Simulation summary

* cubic yttrium oxide, Ca–Ca defect pair (CaY–CaY), charge -1, spin 1/2, on the Y site with 6 O at a mean 2.28 Å and the Y site with 6 O at a mean 2.28 Å, about C1 symmetry, nucleus: O with 3 Y at 2.25 to 2.28 Å and 1 Ca at 2.31 Å, 2.93 Å from the atom with the most spin: hybrid DFT (HSE06) (remark: this charge is never the stable one) oxygen-17 hyperfine interaction tensor eigenvalue closest to zero 1.29 MHz, intermediate-magnitude principal value of the ¹⁷O hyperfine tensor 1.37 MHz, largest-magnitude principal value of the ¹⁷O hyperfine tensor -24.2 MHz, core correction A1c to the ¹⁷O Fermi-contact hyperfine coupling 7.17 MHz
* (010) surface of YF₃, reaction YBr2* + F* → Y vacancy + YFBr2(g) at a top Y atom (originally bonded to 8 F), 1.66 nm² cell: RPBE//r²SCAN+rVV10 (remark: not checked against measurements) E_des of the etch product 2.89 eV
* bare InP(110), surface In atom (bonded to 3 P, and to O of the adsorbate; 0.4 Å below the adsorbate-free surface's top heavy atom) beside intact adsorbed RuO4, coverage 0.68 per nm²: r²SCAN+rVV10 (remark: partly dissociated, with a bond stretched by over 18%; at best metastable, as a reacted form is lower) distance from In to its nearest bonded P neighbour 2.54 Å, longest In–P bond length 2.55 Å, In(surface)-O(adsorbate) bond distance 2.17 Å
* hydroxylated hexagonal La2O3(0001), with 10.0 OH per nm², band of the O-H stretch of OH bonded to two La (one mode per cell) at the reacting site after the step O-H* + HfCl4 → O-HfCl3* + HCl, 1.2 nm² cell: DFT-PBEsol (remark: such values missed their lab check in r2SCAN+rVV10; one of several forms of this termination; the product may have lower forms) harmonic frequency 3720 cm-1
* Si(100)-(2×1), with one NH2 and one H on each dimer, and every NH2 on the same side of the row, etch step (*Si)2(*SiH)Si(NH2) + HCl(g) → (*Si)2(*SiH)SiCl + NH3(g) (HCl replacing NH2), 1.18 nm² cell: HSE06-D3(BJ)//r²SCAN+rVV10 with a CCSD(T) cluster correction (remark: r2SCAN+rVV10 missed its lab check on barriers; a higher saddle may lie on the way; the saddle covers only a later part of the step; the saddle covers only part of the step) activation energy of the reverse reaction starting from the adsorbed products 0.53 eV
* ruthenium monosilicide (space group Pm3̄m, #221), substitutional Zn on the Si site (ZnSi): DFT (r2SCAN) Bader charge on Zn 0.51 e, μ(Zn) 0 μ_B, relaxation volume 0.1 Å3, nearest Zn–Ru separation 2.58 Å, nearest Zn–Si separation 2.88 Å
* amorphous Ga₂O₃ (a-Ga₂O₃), Ga atom (bonded to 4 O; 3.44 Å from the defect) at an O vacancy holding one H (charge -1; as H on metal; the missing O was bonded to 3 Ga; nearest metals Ga at 1.5 Å, Ga at 1.8 Å, Ga at 2.2 Å, Ga at 3.3 Å and Ga at 3.4 Å): LAK on r²SCAN geometries (remark: such values missed their lab check; a learned potential made the glass; metals trap two of the electrons; the sign means little, as η is near 1) ⁷¹Ga QCC (C_Q) -18.5 MHz
* CH₃CH₂OH* → CH₃CH₂O* + H* on Ir(111) with 2.5 nm⁻² of preadsorbed N,N'-dimethylacetamidinate, 1.61 nm² cell, Me-amd: N,N'-dimethylacetamidinate: rev-vdW-DF2 (remark: not checked against measurements) ΔEr (each adsorbed species calculated separately) 0.15 eV
* SiO₂(101) (α-cristobalite, 4.9 single silanols/nm²), band of the Si-O stretch of O bonded to Hf and Si (mixed with the bend of OH bonded to Si; the higher in wavenumber of 2 such; one mode per cell) at the reacting site after the step Hf-O-H* + SiH(NMe2)3 → Hf-O-SiH(NMe2)2* + HNMe2 (earlier: HfCl4 binds at O-H and loses Cl as HCl, then H2O replaces the grafted group's Cl with OH, releasing HCl (three times)), 1.6 nm² cell: rev-vdW-DF2 (remark: not checked against measurements; the product may have lower forms) IIR per cell (E ⊥ surface) 130 km/mol
* zinc-blende silicon carbide, substitutional Ni on the Si site (NiSi), 3C polytype, charge -1, spin 3/2, about Td symmetry, nucleus: Si with 4 C at 1.88 to 1.89 Å, 6.16 Å from the atom with the most spin, mean of 12 alike: r²SCAN on HSE06 geometries integrated spin magnetization in the atom's Voronoi volume 0.002 electrons
* a-In–Ga–Zn–O with cation ratio In:Ga:Zn = 1:3:2, Ga atom (bonded to 4 O; 2.82 Å from the defect) at interstitial H (charge -1; as a hydroxyl; nearest metals Ga at 2.3 Å, Zn at 2.4 Å, Zn at 2.7 Å, In at 2.8 Å and Ga at 2.8 Å): HSE06 on r²SCAN geometries (remark: such values missed their lab check; a learned potential made the glass; metals trap two of the electrons, and in HSE06 such forms are almost never as stable as charge +1; includes a lasting rearrangement of the glass) ⁷¹Ga QCC (C_Q) -10.5 MHz
* elementary step HCHO* → CH₂* + O* on CH₃-covered Ru(0001) with 5.9 preadsorbed CH₃ per nm², 1.02 nm² cell: RPBE//rev-vdW-DF2 (remark: any barrier to entering the layer is left out) ETS relative to the gas-phase reactant 0.47 eV
* amorphous ternary oxide containing gallium and zinc in a mole ratio of 1 to 1, H atom (neighbours Zn at 1.57 Å (which has 3 O), Zn at 1.73 Å (4 O); nearest O at 2.55 and 2.67 Å) at an O vacancy holding one H (charge -1; as H on metal; the missing O was bonded to 1 Ga and 2 Zn; nearest metals Zn at 1.5 Å, Zn at 2.1 Å, Ga at 2.7 Å, Ga at 2.9 Å and Ga at 3.4 Å): LAK on r²SCAN geometries (remark: such values missed their lab check, which had only other elements; a learned potential made the glass; metals trap two of the electrons) ²H quadrupole coupling constant C_Q 0.085 MHz, asymmetry parameter of the nuclear quadrupole interaction 0.26
* Pca2₁ ZrO₂ with Zn on 6.25% and Mo on 6.25% of the cation sites, stress-free, one quasi-random Zr28Zn2Mo2O64 cell: DFT (r2SCAN) (remark: not checked against measurements) bulk modulus (Voigt–Reuss–Hill average) 136 GPa, shear modulus (Voigt–Reuss–Hill average) 85 GPa
* polar orthorhombic hafnium oxide (space group Pca2₁, #29), N–Sc defect pair (NO–ScHf), charge +1, spin 1/2, on the O site with 3 Hf at a mean 2.10 Å, about C1 symmetry, nucleus: Hf with 7 O at 2.05 to 2.41 Å, 3.22 Å from the atom with the most spin: hybrid DFT (HSE06) (remark: the electron may be partly the host's own; the isotropic part lacks core polarization) principal component of A(¹⁷⁷Hf) with the smallest absolute value 16.8 MHz, intermediate-magnitude principal value of the ¹⁷⁷Hf hyperfine tensor 17.0 MHz, largest-magnitude principal value of the ¹⁷⁷Hf hyperfine tensor 22.7 MHz
* HfZrO4 (space group Pc), F on O's site next to Sc on Hf's site, polar orthorhombic phase, Hf and Zr in alternate (001) planes, charge +1, spin 1/2, on the O site with 2 Hf and 1 Zr at a mean 2.11 Å, about C1 symmetry, nucleus: O with 2 Zr at 2.03 to 2.27 Å and 1 Hf at 2.12 Å, 2.56 Å from the atom with the most spin: r²SCAN on HSE06 geometries (remark: a lower, rearranged state exists; in a test radical the isotropic part was over 25% off the all-electron value) ¹⁷O isotropic hyperfine coupling constant -20.3 MHz, anisotropic part b of the ¹⁷O hyperfine interaction (A∥ = a_iso + 2b) -20.8 MHz
* a-In–Ga–Zn–O with cation ratio In:Ga:Zn = 4:1:1, O atom (bonded to 2 In and 1 Ga at 1.86 to 2.12 Å), defect-free, quenched sample 7: DFT (r2SCAN) (remark: such values missed their lab check; a learned potential made the glass) nuclear quadrupole coupling constant C_Q of ¹⁷O 4.10 MHz, asymmetry parameter of the nuclear quadrupole interaction 0.59
* otherwise hydrogen-terminated Ge(001) 2x1 surface, reaction F* + H* → HF(g) (recombinative desorption) at the two atoms of one dimer (Ge-F and Ge-H), 2.56 nm² cell: r²SCAN+rVV10 ZPE contribution to the activation energy -0.08 eV, zero-point vibrational energy (ZPVE) correction to the reaction energy for forming the separated products -0.01 eV
* vanadium aluminum carbide (space group P6₃/mmc, #194), In diffusion by exchange with a vacancy, on Al's site, paired with a vacancy of Al: optB86b-vdW on r²SCAN geometries (remark: not checked against measurements) Eb(solute–vacancy), with Eb > 0 for attraction 0.17 eV
* molybdenite (molybdenum disulfide) (space group P6₃/mmc, #194), P–Re defect pair (PS–ReMo), 2H polytype, at the measured lattice, charge 0, atom: S with 1 Re at 2.38 Å and 2 Mo at 2.40 to 2.41 Å, 2.4 Å from the defect: r²SCAN ΔSCF (remark: such values missed their lab check, which had only other elements) binding-energy shift of the S 2p photoemission peak from its position in the defect-free material 0.27 eV, initial-state term of ΔEB(S 2p) (defective minus perfect crystal) 0.27 eV, core-hole screening component of the sulfur 2p XPS chemical shift vs. the defect-free crystal 0.00 eV
* Si dangling bond (Si_3≡Si•) with added O near the HfSiO₄/Si(001) interface, 0.6 Å into the Si from interface 2, the lower (001) face of Si against HfSiO4: HISS (remark: one site in one model; the site was built around H, so may be tight; a lower structure may be missing; the defect moves or rebonds away from this site; not checked against measurements) detachment energy of oxygen as a free atom, with the charge state staying at 0 4.38 eV
* the gas-phase dissociation V(NtBu)F3⁻ → VF3 + NtBu⁻: ωB97M-V//ωB97X-D3(BJ) (remark: not checked against measurements) dissociation energy D_0 5.29 eV
* a-In–Ga–Zn–O with cation ratio In:Ga:Zn = 3:2:1, O atom (of a hydroxyl; neighbours Ga at 1.89 Å (which has 4 O), In at 2.22 Å (6 O); H at 0.970 Å; 0.97 Å from the defect) at an O vacancy holding two H (charge +2; as one H on metal and a hydroxyl; the missing O was bonded to 1 In, 1 Ga and 1 Zn; nearest metals Zn at 1.9 Å, Ga at 1.9 Å, In at 2.3 Å, Ga at 3.3 Å and In at 3.7 Å): LAK on r²SCAN geometries (remark: such values missed their lab check; a learned potential made the glass; the sign means little, as η is near 1) nuclear quadrupole coupling constant C_Q of ¹⁷O 6.55 MHz, asymmetry parameter of the nuclear quadrupole interaction 0.91
* amorphous Si₂N₂O with 1.7 × 10¹⁴ NH₂/cm², 3.4 × 10¹⁴ OH/cm² and 3.4 × 10¹⁴ NH/cm², etch step (*O)SiF3 + HF(g) + HF(g) → *OH + HF(g) + SiF4(g) (HF breaking the last Si-O back bond, with a second HF as the proton's relay; once the site has reacted with 2 HF; the site also has a dative bond to *NH2), at the Si that starts bonded to F at 1.64, F at 1.64, F at 1.67, N at 1.75 and O at 1.77 Å, whose 1.77 Å bond breaks, 1.18 nm² cell: r²SCAN+rVV10 (remark: not checked against measurements; its edge-sharing tetrahedra may be unusually reactive; one patch of a glass that a learned potential made; one site of one small amorphous model; the by-product is still bonded; the reference surface relaxed to a lower form; the surface is metastable, as it has a lower form) E(adsorbed products) − E(separated reactants) -1.11 eV, energy to remove the two co-adsorbed product molecules to the gas phase 0.81 eV
* MgZnO2 (space group Pmc21), Nb on Mg's site, an ordered alloy: DD-RSH-CAM full width at half maximum of the emission band at 300 K for hole capture at charge +2 0.85 eV
* niobium disilicide (space group P6₂22, #180), Ag diffusion by exchange with a vacancy, on Nb's site, paired with a vacancy of Nb: PBEsol on r²SCAN geometries (remark: not checked against measurements; an upper bound; activation energies built on it missed their lab check) activation energy for migration in three dimensions 4.81 eV, peak energy of the highest impurity–vacancy exchange step, measured from the most strongly bound impurity–vacancy pair 3.53 eV
* unsaturated bond on a Si atom bonded to three C atoms, close to the interface of SiO₂ on the polar faces of 4H-SiC, model 3, 0.6 Å into the 4H-SiC from interface 1, the Si face, (0001), of 4H-SiC against SiO2, total charge 0, reaction: Si• + H2O → Si-OH + H: hybrid DFT (HSE06) (remark: one path at one site in one model; the released atom ends up bonded, not free; the top is that of the reactants' approach, before the bond breaks; not checked against measurements) ETS − EIS 0.15 eV, ETS − EFS 2.44 eV
* corundum (alumina), La–La defect pair (LaAl–LaAl), charge -1, spin 1/2, about C1 symmetry, nucleus: Al with 6 O at 1.81 to 1.99 Å, 3.86 Å from the atom with the most spin: hybrid DFT (HSE06) ²⁷Al quadrupolar coupling constant -5.49 MHz, nuclear quadrupole coupling asymmetry η 0.39, integrated spin magnetization in the atom's Voronoi volume 0.009 electrons, atomic s spin population ρs (PAW sphere) 0.006 electrons, site-projected net spin of p character (PAW sphere) 0.003 electrons, atomic d spin population ρd (PAW sphere) 0.001 electrons
* P42/nmc tetragonal HfO₂:(Y,F), Y on 3.12% of cation sites, F on 1.56% of anion sites, stress-free, one quasi-random Hf31YO63F cell: DFT (LDA) (remark: not checked against measurements) ε∞ (mean) 5.16
* (0001) surface of LaF₃, top La atom (originally bonded to 9 F) carrying 3 acnac (the surface has 3 F fewer; acnac = 4-iminopent-2-en-2-olate), 1.33 nm² cell: r²SCAN+rVV10 (remark: a state may be metastable; crowded by its periodic images) Bader partial charge on the lanthanum atom 2.37 e, net Bader charge of all ligands -2.16 e, displacement of the La atom away from the surface 0.16 Å, shortest La-surface bond distance, d_min 2.40 Å, Nb(La–surface), remaining 6
* F diffusion along the coincidence interface of Ir(111) with Ta-terminated WC-type TaN(0001), matched at 16:13 surface cells, rotated by 13.9°, TaN strained by 2.7% and 2.7%: RPBE (remark: the same calculation in r2SCAN missed its lab check; an idealized interface) substitutional F energy relative to the most stable F site there 1.45 eV, excess energy of F on an interstitial site over the most favorable F configuration there 0.00 eV
* Ta₅N₆ (space group P6₃/mcm, #193), substitutional Co on the Ta site (CoTa), the lowest of the inequivalent sites: PBEsol on r²SCAN geometries (remark: not checked against measurements) solution energy of Co relative to bulk Co and bulk Ta 2.07 eV